First-principles data

Q: What does r2SCAN+rVV10 give for a gain peak (mostly the S-H stretch of weakly hydrogen-bonded SH bonded to Si and Zn) in the infrared difference spectrum (after less before, reacting groups only, field normal to the surface, 20 cm-1 line width) of the step S-H* + SiMe3(NMe2) → S-SiMe3* + HNMe2 on ZnS(110) (B3 structure) with a partially dissociated H2S layer (1:1 with surface Zn, one-third present as SH + H) (simulation cell of 1.2 nm²) (remark: the product may have lower forms)?
A: The harm. freq. is 2604 cm^-1.

Q: What does DFT-PBEsol give for the band of the bend of OH bonded to two Hf (the 2nd highest in wavenumber of 4 such; one mode per cell) at the reacting site before the step O-H* + HfCl4 → O-HfCl3* + HCl on HfO2 (amorphous, surface OH: 6.7 nm⁻²) (simulation cell of 1.2 nm²) (remark: such values missed their lab check in r2SCAN+rVV10; one small patch, and a learned potential made the glass)?
A: The harm. freq. is 726 cm^-1.

Q: What does ωB97M-V/SMD//B3LYP-D4 give for the aqueous cleavage of the Si-O bond of SiF3-OAl(OH)2(H2O) (a cluster model of a silicate of Al) by H3PO4 (3 further explicit waters, etchant at 1 mol/L, associative path) (remark: this method missed its lab check; includes the metal's uptake of water; the metal may hold too few waters; forms with a further bridge, which can be much lower, were left out)?
A: The ΔGRC relative to isolated reactants (T = 25 °C) is -25.6 kJ/mol, the Gibbs energy of activation for TS1 measured from the separated reactants (Si-O formation and H transfer, 25 °C) is -2.5 kJ/mol, the ΔG for forming the first intermediate, an adduct, from the separate reactants at 25 °C is -33.6 kJ/mol, the ΔG(separated reactants → TS2) at 25 °C with 2 H transfers in TS2 is 6.4 kJ/mol, the ΔG of the second intermediate vs. separated reactants (adduct, 25 °C) is -11.0 kJ/mol and the free-energy change at 25 °C on going from the isolated reactants to the third transition state (formation of the Si-O bond) is -6.5 kJ/mol.

Task: estimate the RPBE result for substitutional Cu on Ir sites at the IrAl(110)/O-terminated α-quartz SiO2(0001) coincidence interface (1 solute per 1.27 nm², 10:6 surface unit cell match, twist angle 0°, SiO2 strain 1.4% and -0.6%) (remark: the same calculation in r2SCAN missed its lab check; an idealized interface, with no sites tried inside the SiO2; the partner has distorted; the conductor would break within itself first; the fracture surfaces are metastable; the bare oxygen-rich face may have a lower form).
Answer: solute-induced change in the work of separation per solute atom in the Rice-Wang model, solute on the IrAl side after fracture (negative = embrittling) 0.22 eV

Task: estimate the PBEsol ΔSCF on r2SCAN+rVV10 geometries result for a Cl atom (bonded to Ta; accepting 2 H bonds from O; one of 5 alike) of intact adsorbed TaCl5 on β-Si3N4(0001) slab terminated by 6.0 OH and 6.0 NH per square nanometer of surface (coverage 0.67 × 10¹⁴ cm⁻²) (remark: its lab check passed, but had no case like this; the surface is metastable, as it has a lower form; a bond of the surface opens).
Answer: Cl 2p3/2 core-level binding energy (CLBE, from the surface's pre-adsorption vacuum level, aligned to one measured peak) 204.20 eV

Task: estimate the r2SCAN with HSE06 band edges result for a Cd substitutional on Mg in MgAl2O4 spinel [No. 227] (under the most favourable growth conditions for the dopant, Δμ_Cd = 0 eV and Δμ_Mg = -3.73 eV relative to the elemental phases) (remark: not checked against measurements).
Answer: defect formation energy at the valence band maximum (q = 0) 0.37 eV, defect formation energy at the valence band maximum (q = -1) 7.88 eV and formation energy with the Fermi level at midgap 0.37 eV

Q: What does ωB97M-V/C-PCM//B3LYP-D4 give for the attack of two HF on the Si–O bond of Si(NH2)2(OH)–OSiH3 (SiON cluster model) in water (3 extra explicit H2O, [preassociated etchant] = 1 M, associative mechanism) (remark: this method missed its lab check)?
A: The ΔGRC relative to isolated reactants (T = 25 °C) is -8.4 kJ/mol, the Gibbs energy of activation for TS1 measured from the separated reactants (Si-F formation and H transfer, 25 °C) is 14.9 kJ/mol, the ΔG for forming the first intermediate, an adduct, from the separate reactants at 25 °C is -44.6 kJ/mol, the ΔG(separated reactants → TS2) at 25 °C with 2 H transfers in TS2 is -26.5 kJ/mol, the ΔG of the second intermediate vs. separated reactants (adduct, 25 °C) is -61.7 kJ/mol and the TS3 free energy relative to the reactants at infinite separation (Si-O bond-forming step with H transfer, T = 25 °C) is -22.6 kJ/mol.

Task: estimate the r2SCAN+rVV10 result for Nb-substituted perovskite KTaO3 (2 Nb on Ta sites per 8 formula units) (one SQS realization, zero-stress geometry, s.g. Cm) (remark: not checked against measurements).
Answer: average length of the bonds to potassium 2.818 Å, min. K bond length 2.789 Å, K effective coordination number 12.0, largest deviation of K from its ideal lattice site 0.03 Å, average length of the bonds to niobium 1.980 Å and min. Nb bond length 1.890 Å

Task: estimate the RPBE//rev-vdW-DF2 result for the reaction Ru(cyclo[CCHCHCHCHCH])(chd)* → Ru(chd)* + cyclo[CCHCHCHCHCH]* on Al/Ru-terminated RuAl(110) (chd: 1,3-cyclohexadiene) (remark: this method puts whole depositions too far uphill; an adsorbate's ring lies on the surface, and has nearly left its metal).
Answer: surface reaction energy ΔE, each adsorbate in its own cell 0.32 eV

Task: estimate the r2SCAN with semicore states result for an O atom (bonded to 4 In at 2.09 to 2.28 Å) in amorphous In-Ga-Zn oxide (In:Ga:Zn = 10:1:1) (defect-free, quenched sample 7) (remark: such values missed their lab check; a learned potential made the glass).
Answer: NQCC C_Q for ¹⁷O 2.30 MHz

Q: What does r2SCAN-D4//ωB97X-D3(BJ) give for the gas-phase dissociative ionization e⁻ + Pt(OH)(hfac) → Pt(hfac)⁺ + OH + 2 e⁻ (hfac: hexafluoroacetylacetonato) (remark: not checked against measurements)?
A: The minimum energy thermochemically required for the reaction at 0 K is 11.60 eV.

Q: What does transition-state theory with Eckart tunneling on ωB97M-V//ωB97X-D3(BJ) give for the gas-phase reaction MoCp2 + C6H5OH → MoH(OC6H5)Cp2 (second reactant: a molecular model of a phenolic hydroxyl; surface modeled: an oxidised carbon mask, or a resist) (remark: not checked against measurements; needs a change of spin, so may be far slower; another path, which needs no crossing of spins, may set the rate)?
A: The log10 of the high-pressure rate constant k∞ (cm³ molecule⁻¹ s⁻¹) on the singlet potential energy surface at T = 100 °C is -22.1, the log10 of the high-pressure rate constant k∞ (cm³ molecule⁻¹ s⁻¹) on the singlet potential energy surface at T = 200 °C is -20.9, the log10 of the high-pressure rate constant k∞ (cm³ molecule⁻¹ s⁻¹) on the singlet potential energy surface at T = 300 °C is -20.1 and the log10 of the high-pressure rate constant k∞ (cm³ molecule⁻¹ s⁻¹) on the singlet potential energy surface at T = 400 °C is -19.5.

Q: What does rev-vdW-DF2 on r2SCAN+rVV10 geometries give for one HCl molecule in amorphous GeSe2 (at one cell's lowest site, centred 3.39 Å from the nearest atom of the undisturbed glass, closest contact H to Se 2.34 Å) (remark: not checked against measurements; a learned potential made the glass)?
A: The solution energy (relative to the free gas, negative if bound) is -0.46 eV.

Task: estimate the DFT-HSE06 result for H_O (one H on an O site) in amorphous In-Ga-Mg oxide with In:Ga:Mg = 1:1:1 (average over sites) (remark: a learned potential made the glass; not checked against measurements).
Answer: lowest single-hop barrier from metal-bound H to hydroxyl, charge state +1 1.12 eV and min. hopping barrier (single hop), H moving among metals, charge state +1 1.71 eV

Task: estimate the optB86b-vdW on r2SCAN geometries result for interstitial Si in Ta2AlC [No. 194] (remark: not checked against measurements).
Answer: Si defect formation energy (reference: elemental bulk Si) 1.79 eV

Q: What does r2SCAN+rVV10//rev-vdW-DF2 give for CH2CH2OH* on I-precovered Mo(110), 5.3 I nm⁻² (A = 1.12 nm²) (remark: the same calculation in rev-vdW-DF2 missed its lab check on clean surfaces)?
A: The formation energy relative to CH4(g), H2O(g) and H2(g) is 1.71 eV and the shift in adsorption energy vs. the clean surface (positive if weaker) is 0.80 eV.